| Formula | Symmetry | Case | Method | Remark | Result |
|---|---|---|---|---|---|
| CsFeS2 | Immm, no. 71 | uniaxially strained by +1.5% along [010] | r²SCAN+rVV10 | - | largest on-site spin moment 3.271 μ_B |
| ZrSSe | - | free-standing 2D crystal, +3% in-plane biaxial strain | optB88-vdW | doubtful | EA 5.23 eV |